| Compound | Space group | Functional | ΔE_f [eV per atom] |
|---|---|---|---|
| AcLuSe3 | Cmcm | r²SCAN | -2.27 |
| hexagonal Zr3N | P6322, no. 182 | HSE06 | -1.03 |
| NaBeAs | P-6m2 | PBEsol | -0.35 |
| tetragonal Hf3V3C5N | P4/mmm, no. 123 | MACE-MPA-0 (machine-learned potential) | -0.71 |